DFT results

Calculations on Nb$_{5}$VN$_{3}$ (space group #8) with r2SCAN yield an average bond length from Nb to its 3 closest atoms of 2.154 angstrom and an average bond length from V to its 3 closest atoms of 2.057 angstrom.
Calculations on TaNb$_{5}$C$_{3}$ (space group #8) with r2SCAN yield an average bond length from Nb to its 3 closest atoms of 2.194 angstrom and an average bond length from Ta to its 3 closest atoms of 2.180 angstrom.